Calculated properties

Crystal; Space group; Case; Theory; Remark; Defect formation energy [eV]
TaNi4P2; P42/mnm; neutral Ni vacancy, 28-atom cell, from the pure elements; DFT (PBEsol); -; 0.98
Ir7In; Fm-3m; neutral interstitial boron (B_i), 32-atom cell, Ir-rich; vdW-DF-cx; doubtful: it includes the strain energy of another functional's geometry; 0.85
WMo3P6As2; Cm; neutral tungsten antisite on the arsenic site (W_As) (next to 3 Mo and 1 P), 36-atom cell, from the pure elements; MACE-MPA-0 (machine-learned potential); -; 2.66
Ti2RhPtCu2Al2; P-4m2; neutral vacant copper site (Va_Cu) (site 2 of 2), 32-atom cell, from the pure elements; DFT (PBEsol); -; 0.58
Ge5Si; P2/m; neutral interstitial silicon (Si_i), 72-atom cell, Si-rich; DFT (LDA); doubtful: it includes the strain energy of another functional's geometry; 3.01
Na2In2SiS6; Cc; neutral vacant sodium site (Va_Na) (5-fold site), 44-atom cell, from the pure elements; PET-OMat-S+D3(BJ) (machine-learned potential); -; 3.00
Mg2InAl3O8; C2/m; neutral vacant aluminum site (Va_Al) (4-fold site), 28-atom cell, from the pure elements; PET-OMat-S (machine-learned potential); -; 11.59
IrPdSi; F-43m; neutral interstitial hydrogen (H_i), 48-atom cell, from the pure elements; DFT (PBEsol); -; 0.32
MgHf3N4; Pm-3m; neutral Mg vacancy, 32-atom cell, from the pure elements; hybrid DFT (HSE06); doubtful: it includes the strain energy of another functional's geometry; 1.62
PbPo; Fm-3m; neutral H interstitial, 32-atom cell, Po-rich; DFT (PBEsol); -; 1.54
NbCo3; P3m1; neutral vacant cobalt site (Va_Co) (site 5 of 5), 36-atom cell, Co-rich; DFT (PBEsol); not the ground state; 1.99
BaMg4Ge2Si; P4/mmm; neutral Si vacancy, 32-atom cell, from the pure elements; DFT (LDA); doubtful: it includes the strain energy of another functional's geometry; 1.83